Within rev-vdW-DF2, an ordered monolayer of the thiol C6HF5S (R-SH → RS* + H*, R = pentafluorophenyl, H* on a surface anion) on clean AlN(101̄0) surface (3.24 molecules per nm², 2 per cell) (remark: this kind of calculation missed its lab check; such tilts were far too large) is found to have an average chain tilt angle with respect to the surface normal of 66 degrees.
An ordered monolayer of C6H6O (R-OH → RO* + ½ H2, R = phenyl) on clean TiN(100) surface (3.2 molecules per nm², 2 per cell) was studied in rev-vdW-DF2 (remark: this kind of calculation missed its lab check; such tilts were far too large; a ring has leant over, and binds through its carbons), where its average chain tilt angle with respect to the surface normal equals 65 degrees.
Within rev-vdW-DF2, an ordered monolayer of C6H6O (R-OH → RO* + H*, R = phenyl, H* on a surface anion) on clean (001) surface of monoclinic ZrO₂ (2.48 molecules per nm², 2 per cell) (remark: this kind of calculation missed its lab check; such tilts were far too large) is found to have an average chain tilt angle with respect to the surface normal of 5 degrees.
Within rev-vdW-DF2, an ordered monolayer of the sulfonic acid C8H18O3S (R-SO3H → RSO3* + ½ H2, R = octyl) on pristine (111) facet of Au (3.92 molecules per nm², 2 per cell) (remark: this kind of calculation missed its lab check; such tilts were far too large; without the herringbone reconstruction) is found to have an average chain tilt angle with respect to the surface normal of 44 degrees.